crystal, symmetry, case, functional, remark, result
nitrogen vacancy near the a-Al2O3/a-Si3N4 interface, -, "a-Si3N4 side, 4.1 Å from interface 2, site with 2 Si nearest neighbors", HSE06 hybrid DFT, one site in one model; a metastable level; the glass itself may hold the carrier; its rebonding leaves an atom further out short of a bond; this method missed its lab check, (+2/+1) charge transition level above the VBM of amorphous Si3N4 0.04 eV; (+2/+1) charge transition level below the CBM of amorphous Si3N4 4.40 eV; (+2/+1) charge transition level above the VBM of amorphous Al2O3 2.17 eV; (+2/+1) charge transition level below the CBM of amorphous Al2O3 3.27 eV
(0001)-oriented wurtzite Al0.67Sc0.33N between shorted (111)-oriented iridium electrodes, -, "8 cation planes thick, ordered alloy with zigzag chains of the rarer cation, fcc Ir strained to fit the film, abrupt single-domain model, polarized from bottom to top, with one N moved from the film's outermost layer into the electrode at the bottom interface, one per 55 Å², neutral cell, planes counted from the interface that the polarization points away from", r²SCAN+rVV10, not checked against measurements, polar cation–anion off-centring along the film normal in cation layer 1 0.38 angstrom; polar cation–anion off-centring along the film normal in cation layer 2 0.50 angstrom; polar cation–anion off-centring along the film normal in cation layer 3 0.51 angstrom; polar cation–anion off-centring along the film normal in cation layer 4 0.51 angstrom; polar cation–anion off-centring along the film normal in cation layer 5 0.51 angstrom; polar cation–anion off-centring along the film normal in cation layer 6 0.51 angstrom
"fluorinated wurtzite ZnO(0001), with 5.6 bridging F per nm²", -, "etch step *ZnF2 + *O + HF(g) + H2O(g) → *ZnF2-F + *O-H + H2O(g), where F is shared with Zn and Zn (HF splitting its H-F bond over ZnF2 and O, with H2O as the proton's relay), 1.08 nm² cell", RPBE//r²SCAN+rVV10, not checked against measurements; a higher saddle may lie on the way; other bonds change too; the barrier may be largely the molecule's release from another site; the polar slab has an unscreened field; the product isn't quite the equation's, reverse barrier from the adsorbed products 1.03 eV
a free-standing (001) film of 6 cation layers cut from monoclinic (P21/c) Hf0.5Zr0.5O2, -, "Hf and Zr in alternate planes, 2×1 cell, bare, doped with 1 Be for Hf and 1 O vacancy per 53 Å² cell, dopants in the second cation layer at the face with the lower vacuum level before doping", one-shot HSE06 on r²SCAN+rVV10 orbitals and geometries, not checked against measurements, "energy of solution per Be ion, wurtzite BeO taken up, monoclinic HfO2 given off 1.539 eV per Be"
carbon, No. 227, "substitutional vanadium atom, charge -1, spin 1, about Td symmetry, nucleus: C with 4 C at 1.54 Å, 3.56 Å from the atom with the most spin, mean of 6 alike", r²SCAN on HSE06 geometries, -, atomic spin population (Voronoi partitioning) 0.000 electrons
"CoCp2 adsorbed on Si(111), with one Cl on each top Si atom", -, "molecular adsorbate, areal density 0.87 nm⁻²", r²SCAN+rVV10, "the gap nearly closes, so it's sensitive to the cell and method", minimum non-bonding separation of adsorbate H from surface Cl 2.81 angstrom; largest change in Co-C bond length on adsorption -0.068 angstrom; largest-magnitude change in C-C bond length on adsorption (signed) 0.025 angstrom
β-Si3N4(0001) functionalized with 6.0 NH2 and 6.0 NH per square nanometer, -, "reaction N-Zr(NEtMe)3* + NH3 + NH3 → N-Zr(NH2)(NEtMe)2* + HNEtMe + NH3 (co-reactant's ligand exchange; following N-H* + Zr(NEtMe)4 → N-Zr(NEtMe)3* + HNEtMe; the grafted Zr is bonded to one NH and one NH2 of the surface), in-plane supercell area of 1.50 nm²", HSE06-D3(BJ)//r²SCAN+rVV10, not checked against measurements; includes a rearrangement of the surface, "binding energy of both co-adsorbed molecules before reaction, negative if bound -0.98 eV"
(CH3)3CNH2* dissociation to CH3C(CH2)(CH3)NH2* + H* on PF3/Ru(0001) with 2.9 PF3 species/nm², -, in-plane cell area 1.02 nm², r²SCAN+rVV10//rev-vdW-DF2, the same calculation in rev-vdW-DF2 missed its lab check on clean surfaces' barriers; any barrier to entering the layer is left out, energy of the activated complex relative to the reactant in the gas phase -1.15 eV
platinum, No. 225, "A step (close-packed, with a square microfacet) on the (111) surface, Pt atom coordinated by 7 atoms within 3.32 Å, non-reconstructed (112) vicinal with single-height steps separating terraces of width 6.4 Å", GGA-PBEsol, -, outward displacement from the bulk position normal to the vicinal surface -0.21 angstrom; mean bond strain with respect to the bulk crystal -2.4 %; centre of the occupied d band (ε_d − E_F) -2.65 eV
AlHBr2 on Al-terminated ZrAl3(110) with the ZrAl₃-type (D0₂₃) structure, -, -, RPBE//rev-vdW-DF2, the same calculation in rev-vdW-DF2 missed its lab check on binding energies, harmonic free energy of adsorption at 10 Pa and 200 °C -0.30 eV; harmonic free energy of adsorption at 10 Pa and 300 °C -0.04 eV; harmonic free energy of adsorption at 10 Pa and 400 °C 0.23 eV
hafnium orthosilicate, No. 141, substitutional nitrogen on the oxygen site (N_O), HSE06 hybrid DFT, an unsure finite-size correction; the carriers may be the host's own; a charge may not be stable; the host's gap may be too narrow; not checked against measurements, charge-state transition level (+4/+5) referenced to the VBM 0.34 eV; charge-state transition level (+4/+5) under the CBM 6.90 eV
reaction Ir(EtCp)(chd)* → Ir(cyclo[C(CHCH3)CHCHCHCH])(chd)* + H* on Ir(111) precovered with 3.7 NH per nm², -, "1.61 nm² cell, chd: 1,3-cyclohexadiene", RPBE//rev-vdW-DF2, the layer has a lower arrangement that the search missed; the search may have missed a lower arrangement of the layer; any barrier to entering the layer is left out, energy of the activated complex relative to the reactant in the gas phase 2.10 eV